Relaxed structures from a DFT study of SiH3 adsorbed on Ru(10-15) precovered with 2.4 Me-amd per nm²

They can include metastable forms and reference structures, such as a clean host or a free molecule. Learned potentials proposed many of the starting structures, and made any amorphous part.

A slab (C16H39N8Ru100Si), relaxed in rev-vdW-DF2 with the first 50 atoms held:
164
Lattice="14.2115 0 0 -6.4626 11.9131 0 0 0 25" pbc="T T F"
Ru 7.378 0.919 6
Ru 6.086 3.301 6
Ru 4.793 5.684 6
Ru 3.501 8.067 6
Ru 2.208 10.449 6
Ru 0.273 0.148 6.134
Ru -1.02 2.53 6.134
Ru -2.312 4.913 6.134
Ru -3.605 7.296 6.134
Ru -4.897 9.678 6.134
Ru 4.793 1.058 6.803
Ru 3.501 3.441 6.803
Ru 2.208 5.824 6.803
Ru 0.916 8.206 6.803
Ru -0.377 10.589 6.803
Ru 11.899 0.287 6.937
Ru 10.607 2.67 6.937
Ru 9.314 5.053 6.937
Ru 8.022 7.435 6.937
Ru 6.729 9.818 6.937
Ru 2.208 1.198 7.607
Ru 0.916 3.581 7.607
Ru -0.377 5.963 7.607
Ru -1.669 8.346 7.607
Ru -2.962 10.729 7.607
Ru 9.314 0.427 7.741
Ru 8.022 2.81 7.741
Ru 6.729 5.192 7.741
Ru 5.437 7.575 7.741
Ru 4.144 9.957 7.741
Ru -0.377 1.338 8.411
Ru -1.669 3.72 8.411
Ru -2.962 6.103 8.411
Ru -4.254 8.485 8.411
Ru -5.547 10.868 8.411
Ru 6.729 0.567 8.544
Ru 5.437 2.949 8.544
Ru 4.144 5.332 8.544
Ru 2.852 7.714 8.544
Ru 1.559 10.097 8.544
Ru 11.25 1.477 9.214
Ru 9.957 3.86 9.214
Ru 8.665 6.242 9.214
Ru 7.372 8.625 9.214
Ru 6.08 11.008 9.214
Ru 4.144 0.706 9.348
Ru 2.852 3.089 9.348
Ru 1.559 5.471 9.348
Ru 0.267 7.854 9.348
Ru -1.026 10.237 9.348
Ru 8.664 1.62 10.01
Ru 7.372 4.001 10.016
Ru 6.092 6.387 10.028
Ru 4.795 8.772 10.012
Ru 3.5 11.144 10.021
Ru 1.57 0.857 10.124
Ru 0.284 3.231 10.138
Ru -1.015 5.608 10.12
Ru -2.322 8.001 10.111
Ru -3.594 10.374 10.123
Ru 6.075 1.754 10.761
Ru 4.785 4.142 10.784
Ru 3.496 6.529 10.777
Ru 2.189 8.893 10.789
Ru 0.91 11.292 10.776
Ru 11.884 3.358 10.944
Ru 10.585 5.736 10.922
Ru 9.304 8.136 10.933
Ru 8.013 10.52 10.938
Ru 13.178 0.993 10.953
Ru 0.903 6.641 11.641
Ru -0.382 9.05 11.607
Ru -1.689 11.428 11.647
Ru 10.582 1.119 11.694
Ru 3.487 1.89 11.655
Ru 9.288 3.489 11.734
Ru 2.196 4.271 11.664
Ru 7.996 5.878 11.744
Ru 6.702 8.276 11.731
Ru 5.421 10.649 11.719
Ru 0.879 2.019 12.348
Ru -4.275 11.542 12.329
Ru -0.416 4.361 12.351
Ru -1.717 6.746 12.43
Ru -3.032 9.18 12.372
Ru 7.943 1.25 12.469
Ru 6.687 3.596 12.458
Ru 5.396 6.029 12.462
Ru 4.112 8.393 12.465
Ru 2.782 10.767 12.478
Ru 12.515 2.193 13.149
Ru 11.291 4.543 13.116
Ru 9.924 6.948 13.079
Ru 8.699 9.369 13.132
Ru 7.509 11.745 13.155
Ru 5.437 1.374 13.288
Ru 4.205 3.84 13.285
Ru 2.914 6.176 13.305
Ru 1.63 8.567 13.289
Ru 0.306 10.987 13.324
Si -0.788 8.421 13.899
H -1.364 6.646 14.073
H 0.682 7.725 14.473
H 5.246 11.689 14.706
N 11.296 1.834 14.807
H 7.807 7.182 14.839
H 9.992 0.155 14.898
H 2.996 1.599 14.858
N 10.623 4.05 14.963
N 7.936 9.257 15.035
H 6.538 3.206 15.056
C 11.013 0.454 15.209
N 4.896 0.789 15.173
N 4.777 4.338 15.222
N 7.704 11.555 15.203
H 10.286 6.083 15.331
N 3.357 6.185 15.343
H -1.323 8.783 15.261
H 0.371 1.679 15.409
C 10.527 2.777 15.373
N 0.257 11.291 15.376
H 8.816 5.07 15.465
H 2.488 8.074 15.513
C 7.642 7.948 15.611
H 2.073 10.309 15.649
C 3.582 1.178 15.686
C 9.901 5.099 15.67
C 5.96 3.727 15.836
C 7.7 10.349 15.78
C 5.687 0.014 15.936
H 8.772 1.694 15.928
C 4.193 5.321 15.926
H 6.581 7.869 15.915
C 0.05 0.839 16.041
H 3.032 0.301 16.07
C 2.872 7.286 16.175
C 1.202 10.603 16.248
H 11.107 0.311 16.302
H 6.618 4.488 16.293
C 9.499 2.376 16.404
H 13.292 1.124 16.483
H 3.64 1.948 16.478
H 8.283 7.719 16.484
H 5.706 2.972 16.603
H 0.764 9.685 16.684
H 8.946 3.234 16.795
H 10.074 5.062 16.761
H 2.043 6.975 16.837
H 3.674 7.736 16.786
H 0.788 0.712 16.851
H 1.55 11.247 17.076
H 9.951 1.836 17.25
C 7.412 10.185 17.253
C 4.493 5.448 17.406
H 6.543 9.522 17.389
C -1.032 11.765 17.415
H 5.289 6.189 17.594
H 4.533 0.383 17.741
H -1.14 10.7 17.676
H 7.188 11.138 17.738
H 4.822 4.493 17.828
H 8.26 9.713 17.776
H 6.284 0.238 17.994
H 3.603 5.776 17.956

A slab (C16H39N8Ru100Si), relaxed in rev-vdW-DF2 with the first 50 atoms held:
164
Lattice="14.2115 0 0 -6.4626 11.9131 0 0 0 25" pbc="T T F"
Ru 7.378 0.919 6
Ru 6.086 3.301 6
Ru 4.793 5.684 6
Ru 3.501 8.067 6
Ru 2.208 10.449 6
Ru 0.273 0.148 6.134
Ru -1.02 2.53 6.134
Ru -2.312 4.913 6.134
Ru -3.605 7.296 6.134
Ru -4.897 9.678 6.134
Ru 4.793 1.058 6.803
Ru 3.501 3.441 6.803
Ru 2.208 5.824 6.803
Ru 0.916 8.206 6.803
Ru -0.377 10.589 6.803
Ru 11.899 0.287 6.937
Ru 10.607 2.67 6.937
Ru 9.314 5.053 6.937
Ru 8.022 7.435 6.937
Ru 6.729 9.818 6.937
Ru 2.208 1.198 7.607
Ru 0.916 3.581 7.607
Ru -0.377 5.963 7.607
Ru -1.669 8.346 7.607
Ru -2.962 10.729 7.607
Ru 9.314 0.427 7.741
Ru 8.022 2.81 7.741
Ru 6.729 5.192 7.741
Ru 5.437 7.575 7.741
Ru 4.144 9.957 7.741
Ru -0.377 1.338 8.411
Ru -1.669 3.72 8.411
Ru -2.962 6.103 8.411
Ru -4.254 8.485 8.411
Ru -5.547 10.868 8.411
Ru 6.729 0.567 8.544
Ru 5.437 2.949 8.544
Ru 4.144 5.332 8.544
Ru 2.852 7.714 8.544
Ru 1.559 10.097 8.544
Ru 11.25 1.477 9.214
Ru 9.957 3.86 9.214
Ru 8.665 6.242 9.214
Ru 7.372 8.625 9.214
Ru 6.08 11.008 9.214
Ru 4.144 0.706 9.348
Ru 2.852 3.089 9.348
Ru 1.559 5.471 9.348
Ru 0.267 7.854 9.348
Ru -1.026 10.237 9.348
Ru 8.665 1.619 10.01
Ru 7.362 4.004 10.015
Ru 6.089 6.387 10.022
Ru 4.8 8.77 10.014
Ru 3.499 11.146 10.02
Ru 1.566 0.855 10.122
Ru 0.27 3.225 10.127
Ru -1.018 5.604 10.111
Ru -2.325 7.996 10.105
Ru -3.592 10.38 10.121
Ru 6.082 1.763 10.77
Ru 4.794 4.138 10.779
Ru 3.501 6.532 10.776
Ru 2.196 8.897 10.793
Ru 0.911 11.296 10.777
Ru 13.177 0.989 10.948
Ru 11.878 3.359 10.949
Ru 10.592 5.733 10.937
Ru 9.308 8.127 10.921
Ru 8.015 10.52 10.938
Ru 2.172 4.256 11.61
Ru 0.883 6.657 11.636
Ru -0.395 9.057 11.581
Ru -1.683 11.435 11.648
Ru 10.574 1.112 11.702
Ru 3.497 1.876 11.652
Ru 9.282 3.492 11.726
Ru 8.006 5.879 11.726
Ru 6.711 8.283 11.738
Ru 5.43 10.648 11.727
Ru 0.881 2.036 12.335
Ru -0.423 4.358 12.348
Ru -4.265 11.553 12.316
Ru -1.701 6.733 12.431
Ru -2.988 9.174 12.36
Ru 7.948 1.255 12.469
Ru 6.652 3.59 12.485
Ru 4.13 8.415 12.458
Ru 2.793 10.751 12.478
Ru 5.402 6.023 12.558
Ru 12.529 2.188 13.134
Ru 11.271 4.523 13.135
Ru 9.938 6.957 13.075
Ru 8.735 9.373 13.122
Ru 4.116 3.808 13.234
Ru 7.5 11.738 13.152
Ru 5.458 1.397 13.319
Ru 2.834 6.169 13.253
Ru 1.584 8.581 13.288
Ru 0.302 10.97 13.304
Si -0.806 8.445 13.884
H -1.361 6.604 14.069
H 2.182 7.372 14.449
H 7.55 7.009 14.519
N 5.633 6.222 14.681
N 11.298 1.729 14.753
H 5.533 11.657 14.794
H 3.772 11.794 14.821
N 10.42 3.876 14.874
N 3.655 5.043 14.927
C 11.171 0.342 15.2
H -0.037 1.925 15.203
H 1.891 3.961 15.217
H 8.441 4.617 15.177
H 9.746 5.824 15.194
C 6.712 7.029 15.23
H -4.074 7.92 15.182
N 8.914 9.62 15.165
N -6.195 11.765 15.174
N 5.259 0.968 15.305
H 3.423 1.95 15.268
C 10.401 2.591 15.253
H 6.412 8.088 15.336
H -1.258 8.686 15.308
N 0.429 11.239 15.357
C 9.482 4.798 15.503
C 4.652 5.841 15.466
H 1.987 9.846 15.461
H 8.799 1.249 15.693
C 2.558 4.605 15.806
C -5.661 10.727 15.827
C 0.131 1.107 15.918
C -4.551 8.61 15.906
C 6.069 0.152 16.004
C 4.158 1.616 16.013
C 1.328 10.402 16.147
C 9.333 2.077 16.19
H 1.961 5.458 16.168
H 7.064 6.64 16.201
H 11.189 0.261 16.303
H 8.591 2.84 16.438
H 1.043 1.344 16.492
H -3.72 9.045 16.488
H 13.481 1.098 16.61
H 4.495 2.5 16.584
H 9.547 4.768 16.606
H 9.023 8.009 16.58
H 3.646 0.92 16.702
H 2.929 4.033 16.673
H 0.77 9.662 16.749
H 1.971 10.993 16.823
C 4.52 6.267 16.901
H 9.762 1.685 17.126
H 3.524 6.708 17.058
H 5.268 7.012 17.182
C -5.448 10.8 17.324
C 6.054 0.159 17.515
H 4.606 5.406 17.583
H -4.431 11.155 17.566
H 8.645 9.812 17.785
H -6.16 11.485 17.797
H 7.08 0.207 17.907
H 5.498 1.009 17.92
H -0.857 11.145 17.91

A slab (C16H39N8Ru100Si), relaxed in rev-vdW-DF2 with the first 50 atoms held:
164
Lattice="14.2115 0 0 -6.4626 11.9131 0 0 0 25" pbc="T T F"
Ru 7.378 0.919 6
Ru 6.086 3.301 6
Ru 4.793 5.684 6
Ru 3.501 8.067 6
Ru 2.208 10.449 6
Ru 0.273 0.148 6.134
Ru -1.02 2.53 6.134
Ru -2.312 4.913 6.134
Ru -3.605 7.296 6.134
Ru -4.897 9.678 6.134
Ru 4.793 1.058 6.803
Ru 3.501 3.441 6.803
Ru 2.208 5.824 6.803
Ru 0.916 8.206 6.803
Ru -0.377 10.589 6.803
Ru 11.899 0.287 6.937
Ru 10.607 2.67 6.937
Ru 9.314 5.053 6.937
Ru 8.022 7.435 6.937
Ru 6.729 9.818 6.937
Ru 2.208 1.198 7.607
Ru 0.916 3.581 7.607
Ru -0.377 5.963 7.607
Ru -1.669 8.346 7.607
Ru -2.962 10.729 7.607
Ru 9.314 0.427 7.741
Ru 8.022 2.81 7.741
Ru 6.729 5.192 7.741
Ru 5.437 7.575 7.741
Ru 4.144 9.957 7.741
Ru -0.377 1.338 8.411
Ru -1.669 3.72 8.411
Ru -2.962 6.103 8.411
Ru -4.254 8.485 8.411
Ru -5.547 10.868 8.411
Ru 6.729 0.567 8.544
Ru 5.437 2.949 8.544
Ru 4.144 5.332 8.544
Ru 2.852 7.714 8.544
Ru 1.559 10.097 8.544
Ru 11.25 1.477 9.214
Ru 9.957 3.86 9.214
Ru 8.665 6.242 9.214
Ru 7.372 8.625 9.214
Ru 6.08 11.008 9.214
Ru 4.144 0.706 9.348
Ru 2.852 3.089 9.348
Ru 1.559 5.471 9.348
Ru 0.267 7.854 9.348
Ru -1.026 10.237 9.348
Ru 8.667 1.614 10.022
Ru 7.374 4.003 10.011
Ru 6.078 6.389 10.021
Ru 4.796 8.769 10.023
Ru 3.503 11.15 10.013
Ru 1.571 0.853 10.122
Ru 0.276 3.237 10.134
Ru -1.012 5.608 10.125
Ru -2.308 7.993 10.125
Ru -3.614 10.363 10.106
Ru 6.077 1.767 10.782
Ru 4.783 4.14 10.763
Ru 3.492 6.53 10.777
Ru 2.208 8.91 10.759
Ru 0.904 11.281 10.793
Ru 13.18 0.991 10.925
Ru 11.879 3.378 10.95
Ru 9.308 8.132 10.932
Ru 8.005 10.516 10.935
Ru 10.593 5.746 10.954
Ru 3.479 1.901 11.64
Ru 2.198 4.27 11.649
Ru -0.386 9.024 11.638
Ru -1.678 11.422 11.568
Ru 10.59 1.123 11.718
Ru 9.282 3.492 11.7
Ru 7.979 5.863 11.742
Ru 0.897 6.647 11.651
Ru 5.404 10.663 11.747
Ru 6.695 8.264 11.759
Ru 0.873 2.029 12.332
Ru -0.424 4.409 12.347
Ru -1.697 6.749 12.369
Ru -2.985 9.169 12.429
Ru -4.318 11.58 12.434
Ru 7.949 1.233 12.481
Ru 6.657 3.655 12.466
Ru 5.372 5.981 12.47
Ru 4.089 8.408 12.468
Ru 2.798 10.76 12.476
Ru 10.003 6.943 13.124
Ru 8.621 9.304 13.081
Ru 7.327 11.739 13.134
Ru 12.664 2.215 13.15
Ru 11.214 4.568 13.151
Ru 0.306 10.948 13.234
Ru 5.469 1.402 13.325
Ru 4.157 3.755 13.297
Ru 2.889 6.23 13.292
Ru 1.552 8.56 13.278
H -2.595 7.863 13.665
Si -2.382 11.127 13.865
H 2.281 0.024 14.061
H 10.453 2.143 14.709
N 9.964 4.186 14.776
H 8.723 2.458 14.903
H 1.762 3.917 14.92
N 9.214 6.379 14.915
H 6.527 9.623 14.926
N 6.675 11.699 15.077
N 12.909 2.085 15.199
C 9.733 2.803 15.202
N 3.7 3.19 15.206
H -0.888 4.127 15.34
C 9.145 5.106 15.317
H 5.069 5.72 15.265
N 3.246 6.748 15.273
H 7.368 7.379 15.287
N 1.44 8.199 15.284
H 8.842 8.396 15.315
H -0.499 8.972 15.325
N 5.497 1.738 15.379
H -2.428 10.996 15.374
H 7.205 0.558 15.585
C 8.43 7.402 15.591
C 2.387 3.547 15.745
C 6.417 10.401 15.695
C 12.935 0.894 15.807
H 7.412 3.96 15.803
C 2.414 7.558 15.943
C 4.513 2.425 15.961
C -1.194 3.304 16.001
C 4.47 6.329 15.955
C 0.332 8.803 16.024
H 5.379 10.331 16.075
C 6.418 0.986 16.223
H 1.884 2.663 16.177
H 9.839 2.685 16.298
C 8.093 4.668 16.308
H 5.078 7.2 16.264
H 12.054 3.598 16.452
H 2.434 4.346 16.508
H 0.609 9.777 16.467
H 7.116 10.184 16.525
H 5.907 0.152 16.741
H 7.491 5.505 16.671
H 8.508 7.335 16.691
H -0.44 3.204 16.801
H -0.038 8.136 16.823
H 4.263 5.716 16.853
H 6.903 1.623 16.986
H 8.53 4.147 17.174
C 12.722 0.765 17.296
C 2.62 7.772 17.423
H 11.875 0.092 17.494
C 4.307 2.323 17.453
H 3.614 8.215 17.598
H 3.967 1.312 17.731
H 13.605 0.323 17.786
H 12.505 1.727 17.768
H 3.569 3.046 17.814
H 1.872 8.443 17.851
H 5.252 2.502 17.985
H 2.594 6.82 17.976

A slab (C16H39N8Ru100Si), relaxed in rev-vdW-DF2 with the first 50 atoms held:
164
Lattice="14.2115 0 0 -6.4626 11.9131 0 0 0 25" pbc="T T F"
Ru 7.378 0.919 6
Ru 6.086 3.301 6
Ru 4.793 5.684 6
Ru 3.501 8.067 6
Ru 2.208 10.449 6
Ru 0.273 0.148 6.134
Ru -1.02 2.53 6.134
Ru -2.312 4.913 6.134
Ru -3.605 7.296 6.134
Ru -4.897 9.678 6.134
Ru 4.793 1.058 6.803
Ru 3.501 3.441 6.803
Ru 2.208 5.824 6.803
Ru 0.916 8.206 6.803
Ru -0.377 10.589 6.803
Ru 11.899 0.287 6.937
Ru 10.607 2.67 6.937
Ru 9.314 5.053 6.937
Ru 8.022 7.435 6.937
Ru 6.729 9.818 6.937
Ru 2.208 1.198 7.607
Ru 0.916 3.581 7.607
Ru -0.377 5.963 7.607
Ru -1.669 8.346 7.607
Ru -2.962 10.729 7.607
Ru 9.314 0.427 7.741
Ru 8.022 2.81 7.741
Ru 6.729 5.192 7.741
Ru 5.437 7.575 7.741
Ru 4.144 9.957 7.741
Ru -0.377 1.338 8.411
Ru -1.669 3.72 8.411
Ru -2.962 6.103 8.411
Ru -4.254 8.485 8.411
Ru -5.547 10.868 8.411
Ru 6.729 0.567 8.544
Ru 5.437 2.949 8.544
Ru 4.144 5.332 8.544
Ru 2.852 7.714 8.544
Ru 1.559 10.097 8.544
Ru 11.25 1.477 9.214
Ru 9.957 3.86 9.214
Ru 8.665 6.242 9.214
Ru 7.372 8.625 9.214
Ru 6.08 11.008 9.214
Ru 4.144 0.706 9.348
Ru 2.852 3.089 9.348
Ru 1.559 5.471 9.348
Ru 0.267 7.854 9.348
Ru -1.026 10.237 9.348
Ru 8.668 1.618 10.01
Ru 7.363 4.008 10.02
Ru 6.089 6.387 10.022
Ru 4.799 8.77 10.017
Ru 3.495 11.146 10.025
Ru 1.564 0.856 10.124
Ru 0.268 3.22 10.117
Ru -1.02 5.603 10.114
Ru -2.325 7.988 10.115
Ru -3.597 10.385 10.117
Ru 6.082 1.762 10.771
Ru 4.793 4.139 10.778
Ru 3.499 6.53 10.777
Ru 2.195 8.899 10.788
Ru 0.908 11.298 10.781
Ru 13.175 0.99 10.946
Ru 10.599 5.738 10.944
Ru 9.3 8.128 10.918
Ru 8.013 10.519 10.937
Ru 11.882 3.363 10.958
Ru 2.17 4.256 11.605
Ru 0.891 6.656 11.621
Ru -0.392 9.043 11.55
Ru -1.69 11.433 11.64
Ru 10.572 1.11 11.705
Ru 3.497 1.875 11.651
Ru 9.269 3.484 11.733
Ru 8.003 5.883 11.73
Ru 6.707 8.283 11.742
Ru 5.424 10.645 11.73
Ru 0.874 2.036 12.337
Ru -4.272 11.559 12.318
Ru -0.409 4.364 12.367
Ru -1.683 6.792 12.418
Ru -2.975 9.168 12.367
Ru 7.96 1.268 12.465
Ru 6.649 3.587 12.488
Ru 4.114 8.418 12.46
Ru 2.775 10.743 12.485
Ru 5.401 6.023 12.559
Ru 12.527 2.186 13.137
Ru 11.277 4.545 13.142
Ru 9.951 6.961 13.074
Ru 8.734 9.373 13.12
Ru 4.114 3.804 13.231
Ru 7.498 11.735 13.152
Ru 5.458 1.392 13.318
Ru 2.828 6.17 13.254
Ru 1.548 8.564 13.271
Ru 0.275 10.933 13.31
H -1.329 5.468 13.659
Si -0.965 8.676 13.888
H 2.206 7.382 14.443
H 7.519 7.05 14.512
N 11.292 1.727 14.74
N 5.621 6.221 14.684
H 5.524 11.653 14.741
N 10.349 3.85 14.838
N 3.645 5.036 14.923
H 3.77 11.794 14.881
H 8.33 4.481 15.142
H 9.547 5.766 15.058
C 11.191 0.34 15.197
H -0.026 1.916 15.196
C 10.38 2.578 15.244
H 1.867 3.974 15.199
C 6.692 7.037 15.236
H -4.119 7.871 15.182
N 8.911 9.605 15.162
N -6.184 11.756 15.172
N 5.276 0.972 15.308
H 3.441 1.956 15.278
C 9.364 4.745 15.436
H 6.372 8.087 15.371
H -1.203 8.653 15.389
N 0.45 11.248 15.36
C 4.643 5.829 15.468
H 2.032 9.884 15.455
H 8.737 1.292 15.682
C 2.544 4.598 15.798
C -5.649 10.718 15.824
C 0.154 1.102 15.912
C -4.562 8.589 15.901
C 6.097 0.165 16.007
C 4.182 1.626 16.019
C 1.353 10.412 16.144
C 9.346 2.048 16.208
H 1.961 5.454 16.176
H 7.067 6.633 16.193
H 11.283 0.26 16.297
H 1.076 1.343 16.469
H 9.454 4.786 16.537
H -3.705 9.011 16.455
H 13.516 1.096 16.619
H 4.524 2.517 16.58
H 8.667 2.825 16.568
H 9.014 8.014 16.6
H 3.674 0.938 16.718
H 2.908 4.005 16.654
H 0.8 9.649 16.721
H 1.975 11 16.843
C 4.512 6.239 16.908
H 9.81 1.558 17.078
H 3.54 6.736 17.053
H 5.297 6.933 17.216
C -5.411 10.797 17.316
C 6.108 0.189 17.518
H -4.382 11.133 17.537
H 4.532 5.363 17.576
H 8.672 9.815 17.786
H -6.101 11.498 17.797
H 7.135 0.322 17.887
H 5.497 0.998 17.927
H -0.718 11.147 17.93
